DFT results

DFT (LDA) predicts that LiLa2AuO2Se2 (P-4m2) (+1.6% biaxial strain in the (001) plane) has a mean atomic volume of 18.3 Å^3/atom.
hybrid DFT (HSE06) predicts that CdGe3I8 (R-3m) has a calculated E_gap of 2.50 eV.
DFT (PBEsol) predicts that Sc2In3AlN6 (C2/m, no. 12) has an ε(0) of 42.9.
DFT (r2SCAN) predicts that Sn2Ge4SiC (Fmm2, no. 42) (uniaxial [001] strain of +2.4%) has a longest C bond length in the first coordination shell of 2.242 Å and an average transverse strain of -0.643 %.
DFT (LDA) gives Ca2AgZn (P4/mmm, no. 123) a heat of formation of -0.26 eV/atom.
hybrid DFT (HSE06) gives InAlPAs (R3m, no. 160) a calculated minimum direct band gap of 1.977 eV.
DFT (PBEsol) gives HfZr2Nb6Mo3 (Cmmm, no. 65) a compression modulus of 164 GPa.
TM predicts that CsCl-type ruthenium aluminide has a DOS within ~0.2 eV of E_F of 0.779 states/eV per atom and a Fermi-surface average of v_F of 5.636 10⁵ m/s.
DFT (PBEsol) predicts that Ru2CoAl3 (P4/mmm) has a density ρ of 7.511 g/cm³, an average nearest-neighbour interatomic distance of 2.528 Å, a unit-cell parameter a of 2.933 Å, a c of 8.790 Å and a ⟨d⟩ from the Co site to its 8 NNs of 2.502 Å.
hybrid DFT (HSE06) gives BaAlSiF (P4/nmm) a lowest zone-center optical phonon frequency (negative if imaginary) of 77.15 1/cm.
mBEEF gives MgHfZrAg (P4mm, no. 99) a heat of formation of -0.16 eV/atom.
MACE-MPA-0 (machine-learned potential) gives YC8 (P6/mmm, no. 191) a heat of formation of -0.07 eV/atom.